With r2SCAN+rVV10 and r2SCAN, we obtain for HgZn₂Se₃ (Cc, No. 9) a h⁺ polaron eff. mass of 0.73 m_e.

Calculations on Li₂BeSiO₄ (lithium beryllium silicate) (Pc, No. 7) with r2SCAN yield a h⁺ polaron eff. mass of 18 m_e.

With r2SCAN+rVV10 and r2SCAN, we obtain for Mo₃Te₄Se₂ (P3m1, No. 156) a h⁺ polaron eff. mass of 1.2 m_e.

With r2SCAN, we obtain for AgMg₂AlS₄ (I4̄2m, No. 121) a h⁺ polaron eff. mass of 3.3 m_e.